Crystal	Case	Method	Remark	Result
NO adsorbed on the Rh(211) surface	-	detailed balance with unit sticking on rev-vdW-DF2	this method missed its lab check on binding energies	log10 of the rate constant for desorption in s⁻¹ at 200 °C -13.8; log10 of the rate constant for desorption in s⁻¹ at 300 °C -8.6; log10 of the rate constant for desorption in s⁻¹ at 400 °C -4.9
bare TiN(100)	bis(cyclopentadienyl)ruthenium adsorbed on a full inhibitor layer of ethanol (bound by EtOH → C2H5O* + ½ H2; 6.7 per nm²), 1.78 nm² cell	optB88-vdW//r²SCAN+rVV10	not checked against measurements	molecular E_ads, negative for exothermic adsorption -0.61 eV
clean silicon (100) surface with p(2×2) dimer buckling	band of the rock of CH3 bonded to C (mixed with the C-C stretch of CH3 bonded to C; rock of CH3 bonded to N; the 2nd highest in wavenumber of 4 such; 5 modes per cell) at the reacting site after the step Hf(NEtMe)4 → Hf(NEtMe)3* + NEtMe*, 1.2 nm² cell	DFT-PBEsol	the product may have lower forms	intensity-weighted mean harmonic frequency 1056 1/cm
clean InP(110) surface	reaction Ga (adatom) + In (top layer) → Ga (top layer) + In (adatom) (incorporation of an adatom), 1.47 nm² cell	HSE06-D3(BJ)//r²SCAN+rVV10	not checked against measurements	incorporation energy (negative if favourable) -0.58 eV